Simulation summary

crystal  symmetry  case  functional  on-site force constant of Ir along the softest direction [eV/Å²]  intermediate principal on-site spring constant k$_{mid}$ of iridium [eV/Å²]  largest eigenvalue of the on-site force-constant matrix of Ir [eV/Å²]
rhombohedral GaInZnO$_{4}$  R3m  Ir$_{\mathrm{Zn}}$ center, ordered model, q = +3  r2SCAN meta-GGA  34.1  48.2  48.2